Calculated properties

Crystal	Space group	Theory	Result
Sn₂InRhBa	I4mm, #107	r2SCAN	share of sunlight that a flat surface absorbs 41 %; plasmonic quality −ε1/ε2 at 633 nm 0.52; reflectance at 633 nm 57 %; transmittance of daylight through a film 10 nm thick 42 %; contrast of the reflectance between polarisations at 633 nm 0 points; mean ε2 of the transitions between bands from 800 to 2500 nm 38.8
SnAg₂Li₂	R3̄m, #166	r2SCAN	share of sunlight that a flat surface absorbs 33 %; plasmonic quality −ε1/ε2 at 633 nm 0.60; reflectance at 633 nm 63 %; transmittance of daylight through a film 10 nm thick 37 %; contrast of the reflectance between polarisations at 633 nm 19 points; ratio of the second-greatest to the greatest of the three principal plasma energies 1
NiAs-type titanium monosulfide	-	r2SCAN	share of sunlight that a flat surface absorbs 41 %; plasmonic quality −ε1/ε2 at 633 nm 0.22; reflectance at 633 nm 56 %; transmittance of daylight through a film 10 nm thick 28 %; contrast of the reflectance between polarisations at 633 nm 6 points; mean ε2 of the transitions between bands from 800 to 2500 nm 40.0
nickel diantimonide	Pnnm, #58	r2SCAN	share of sunlight that a flat surface absorbs 39 %; plasmonic quality −ε1/ε2 at 555 nm 0.00; reflectance at 555 nm 62 %; transmittance of daylight through a film 10 nm thick 12 %; contrast of the reflectance between polarisations at 555 nm 4 points
ZnCd₂Sr₂	Immm, #71	r2SCAN	share of sunlight that a flat surface absorbs 34 %; plasmonic quality −ε1/ε2 at 350 nm 0.60; reflectance at 350 nm 49 %; transmittance of daylight through a film 10 nm thick 43 %; contrast of the reflectance between polarisations at 350 nm 22 points; ratio of the second-greatest to the greatest of the three principal plasma energies 0.88
alpha-diniobium carbide	Pnma, #62	r2SCAN	share of sunlight that a flat surface absorbs 44 %; plasmonic quality −ε1/ε2 at 633 nm 0.00; reflectance at 633 nm 54 %; transmittance of daylight through a film 10 nm thick 20 %; contrast of the reflectance between polarisations at 633 nm 4 points; ratio of the second-greatest to the greatest of the three principal plasma energies 0.86
CuPt₃Zr₂Sc₂	Pn3̄m, #224	r2SCAN	share of sunlight that a flat surface absorbs 40 %; plasmonic quality −ε1/ε2 at 633 nm 0.74; reflectance at 633 nm 62 %; transmittance of daylight through a film 10 nm thick 48 %; contrast of the reflectance between polarisations at 633 nm 0 points; ratio of the second-greatest to the greatest of the three principal plasma energies 1
PbPd₄Mg₂Si	R3̄m, #166	r2SCAN	share of sunlight that a flat surface absorbs 34 %; plasmonic quality −ε1/ε2 at 800 nm 1.69; reflectance at 800 nm 79 %; transmittance of daylight through a film 10 nm thick 47 %; contrast of the reflectance between polarisations at 800 nm 1 points
In₄Te₅	P3̄m1, #164	r2SCAN+rVV10	share of sunlight that a flat surface absorbs 53 %; plasmonic quality −ε1/ε2 at 1064 nm 0.61; reflectance at 1064 nm 53 %; transmittance of daylight through a film 10 nm thick 29 %; contrast of the reflectance between polarisations at 1064 nm 26 points
Heusler InAu₂Sc	-	r2SCAN	share of sunlight that a flat surface absorbs 35 %; plasmonic quality −ε1/ε2 at 633 nm 0.66; reflectance at 633 nm 65 %; transmittance of daylight through a film 10 nm thick 32 %; contrast of the reflectance between polarisations at 633 nm 0 points; ratio of the second-greatest to the greatest of the three principal plasma energies 1
InPd₂Y	P6₃/mmc, #194	r2SCAN	share of sunlight that a flat surface absorbs 36 %; plasmonic quality −ε1/ε2 at 633 nm 0.87; reflectance at 633 nm 60 %; transmittance of daylight through a film 10 nm thick 53 %; contrast of the reflectance between polarisations at 633 nm 14 points; ratio of the second-greatest to the greatest of the three principal plasma energies 1
InZr₃	Pm3̄m, #221	r2SCAN	share of sunlight that a flat surface absorbs 38 %; plasmonic quality −ε1/ε2 at 532 nm 0.15; reflectance at 532 nm 56 %; transmittance of daylight through a film 10 nm thick 21 %; contrast of the reflectance between polarisations at 532 nm 0 points
SnGa₃Ba	I4mm, #107	r2SCAN	share of sunlight that a flat surface absorbs 38 %; plasmonic quality −ε1/ε2 at 250 nm 1.12; reflectance at 250 nm 63 %; transmittance of daylight through a film 10 nm thick 16 %; contrast of the reflectance between polarisations at 250 nm 1 points; ratio of the second-greatest to the greatest of the three principal plasma energies 1
BiCu	Pmma, #51	r2SCAN	share of sunlight that a flat surface absorbs 38 %; plasmonic quality −ε1/ε2 at 1550 nm 0.44; reflectance at 1550 nm 69 %; contrast of the reflectance between polarisations at 1550 nm 25 points; ratio of the second-greatest to the greatest of the three principal plasma energies 0.87
YRh3Si2	Imma	r2SCAN+rVV10	share of sunlight that a flat surface absorbs 46 %; plasmonic quality −ε1/ε2 at 633 nm 0.00; reflectance at 633 nm 53 %; transmittance of daylight through a film 10 nm thick 23 %; contrast of the reflectance between polarisations at 633 nm 14 points
YTh2Se4	C2/m	r2SCAN+rVV10	share of sunlight that a flat surface absorbs 60 %; plasmonic quality −ε1/ε2 at 633 nm 0.00; reflectance at 633 nm 14 %; transmittance of daylight through a film 200 nm thick 4 %; contrast of the reflectance between polarisations at 633 nm 11 points; ratio of the second-greatest to the greatest of the three principal plasma energies 0.87